GaLa$_2$Te (P4/mmm); HSE06; near-Fermi-level density of states (DOS, window half-width ≈ 0.2 eV): 0.719 states/eV per atom; ⟨v$_F$⟩: 3.529 10⁵ m/s; energy difference ΔE with respect to the Cmcm phase: 88.64 meV/atom
CsCl-type MnNi, +1% equibiaxial strain in (001), other strain components zero; GGA-PBEsol; near-Fermi-level density of states (DOS, window half-width ≈ 0.2 eV): 0.769 states/eV per atom; ⟨v$_F$⟩: 3.299 10⁵ m/s; spin polarization near E$_F$: -65.33 %; largest single-site spin moment (m$_{max}$): 3.451 μB; magnetocrystalline anisotropy per atom (positive favours an easy axis over an easy plane): 0.006 meV/atom; uniaxial magnetocrystalline anisotropy constant K$_u$ (positive for easy axis): 0.081 MJ/m³
MnMg$_2$Se$_3$ (Imm2); GGA-PBEsol; unit-cell edge length a: 4.180 Å; b-axis length: 12.47 Å; c: 5.871 Å; density ρ: 3.694 g/cc; average nearest-neighbor distance: 2.525 Å; minimum first-shell distance around Mn: 2.498 Å
BaSr2Mg3O6 (C2); GGA-PBEsol; volume per atom: 15.7 Å^3/atom